Computed values

Crystal	Symmetry	Case	experiment	Theory	Remark	Result
Ge2Si5C5Sn2	R3m	neutral germanium-on-tin antisite defect (site 1 of 2), 42-atom supercell, referenced to the pure elements	-	DFT-HSE06	doubtful: it includes the strain energy of another functional's geometry	E_form -0.81 eV
Mg4Au3Cu(11-20) surface	R-3m	9.1 Å slab	-	DFT-PBEsol	-	density of states within about 0.2 eV of the Fermi energy 0.381 states/eV per atom
IrPt3Ge4	Pm	-	-	vdW-DF-cx	-	density of states within about 0.4 eV of the Fermi energy 0.278 states/eV per atom
Y3NbRu4(110) surface	P4/mmm	9.3 Å slab	-	DFT-r2SCAN	-	mean nearest-neighbour distance 2.727 Å; slab thickness between the outermost nuclei 7.452 Å; closest atom–atom distance 2.521 Å
LiMgCu12Al2	Imm2	-	-	DFT-PBEsol	-	density of states within about 0.4 eV of the Fermi energy 0.277 states/eV per atom; energy of mixing ΔE_mix (reference states: MgCu6Al and LiCu6Al, both in space group P-6m2) 0.250 meV/atom
trilead tetraoxide	Pbam	-	Pb3O4 (red lead, P42/mbc): band gap = 2.14 eV	BEEF-vdW	-	calculated largest gap near EF 1.056 eV; calculated HOMO-LUMO gap 1.056 eV
RuRhAl2(110) surface	Fm-3m	10.5 Å slab	-	MACE-MPA-0 (machine-learned potential)	-	γ_surf 2.30 J/m^2
SrAu2In	P6_3/mmc	neutral gold vacancy defect, periodic cell with 32 atoms	-	DFT-r2SCAN	-	density of states within about 0.4 eV of the Fermi energy 0.458 states/eV per atom
Mg3MnO4	Cmmm	-	-	PBEsol+DMFT	-	largest paramagnetic-state d-shell local moment at long times 4.836 μ_B; largest instantaneous d-shell magnetic moment 4.852 μ_B
Sr2Pd3AlSi4	P-4m2	neutral Si-on-Pd antisite (5-fold site), 30-atom cell	-	r2SCAN+SOC	-	density of states within about 0.4 eV of the Fermi energy 0.323 states/eV per atom
Al8C3N4	R-3m	-	-	DFT-HSE06	-	density of states within about 0.4 eV of the Fermi energy 0.064 states/eV per atom
Mo2Co3RhCu2	C222	-	-	SevenNet-l3i5 (machine-learned potential)	-	Voigt–Reuss–Hill shear modulus 60.05 GPa; Young's modulus (Voigt–Reuss–Hill average) 166.0 GPa; maximum zone-centre phonon frequency ω_max of the modelled cell 247.3 cm^-1; energy of mixing ΔE_mix (reference states: MoRh2Cu and MoCo2Cu, both in space group I4/mmm) 15.35 meV/atom; νH 0.382; polycrystalline longitudinal sound velocity 5.630 km/s
Ti2NbPd	P4/mmm	-	-	SOGGA	-	density of states within about 0.2 eV of the Fermi energy 0.890 states/eV per atom; mean carrier speed at the Fermi energy 3.583 10⁵ m/s
Rb2SrSnTe4(001) surface	I-42m	19.9 Å slab	-	WC	doubtful: it includes the strain energy of another functional's geometry	γ_surf 0.44 J/m^2
CuSn2As3	Cc	-	-	r2SCAN+D3(BJ)	-	cell volume per atom 25.1 Å^3/atom
Ca2AsH	P4/nmm	-	-	DFT-PBEsol	-	K0 51 GPa
Mg2CdS2Se	Cmc2_1	-	-	DFT-HSE06	-	cell volume per atom 24.7 Å^3/atom
Al3N2P	Cm	neutral nitrogen vacancy defect (site 4 of 4), periodic cell with 36 atoms	-	DFT-r2SCAN	-	net spin magnetization integrated over the cell 1 μ_B; highest spin magnetic moment among all atomic sites 0.062 μ_B
BaHf4S8	R-3m	neutral hafnium self-interstitial, periodic cell with 26 atoms	-	v2-sregTM	-	density of states within about 0.4 eV of the Fermi energy 0.363 states/eV per atom
silver aluminium diselenide(11-20) surface	P3m1	5.6 Å slab	-	DFT-r2SCAN	-	ionisation energy 5.87 eV
Cs2CuMnCl6(100) surface	I4/mmm	14.4 Å slab	-	DFT-r2SCAN	-	γ_surf 0.17 J/m^2
elemental silicon	P2_1/m	neutral monovacancy (site 3 of 9), 36-atom supercell, referenced to the pure elements	-	modified Tersoff (force field)	doubtful: the cell, or its vacuum, may be too small for this result	E_form 3.58 eV
α-TeO2	P41212	H substituting for O, 1 in 16	undoped TeO2 (α, P41212): optical gap = 3.75 eV	DD-r2SCANH	doubtful	calculated largest gap near EF 1.933 eV
K4AgAu3Zr2S8	C2	-	-	DFT-r2SCAN	doubtful: it includes the strain energy of another functional's geometry	heat of formation -1.11 eV per atom
MgCd2HgTe4	Pm	S substituting for Te (next to 1 Cd, 2 Hg and 1 Mg), 1 in 16	-	DFT-HSE06	-	calculated largest gap near EF 1.173 eV; calculated HOMO-LUMO gap 1.173 eV
Ti2Ir9Ni	P4/mmm	neutral iridium-on-titanium antisite defect, periodic cell with 48 atoms	-	DFT-HSE06	-	density of states within about 0.4 eV of the Fermi energy 0.633 states/eV per atom
barium silicide	P6/mmm	substitutional cesium impurity at the barium site, dopant: Cs, 4.17%	-	HSE12	-	density of states within about 0.4 eV of the Fermi energy 0.401 states/eV per atom
CdSnS2	P4/mmm	neutral cadmium self-interstitial, 32-atom supercell, referenced to the pure elements	-	BEEF-vdW	doubtful: it includes the strain energy of another functional's geometry	E_form 3.04 eV
HfZr2S3Se3	-	two-dimensional structure	-	DFT-HSE06	-	calculated largest gap near EF 1.513 eV; calculated HOMO-LUMO gap 1.513 eV
PtPd14Bi	Amm2	neutral platinum-on-palladium antisite defect (site 7 of 7), 32-atom supercell, referenced to the pure elements	-	SevenNet-l3i5 (machine-learned potential)	-	E_form 0.01 eV
Mo5Cr3N8	Pmm2	neutral chromium vacancy defect (site 2 of 2), 32-atom supercell, referenced to the pure elements	-	DFT-r2SCAN	doubtful: the cells may be in different spin or electronic states, so their differences needn't come from the stated change	E_form -0.30 eV
Ta3NbCo8	P-4m2	Mo substituting for Ta (next to 12 Co and 4 Ta), 1 in 6	-	DFT-PBEsol	-	energy of substitution 0.73 eV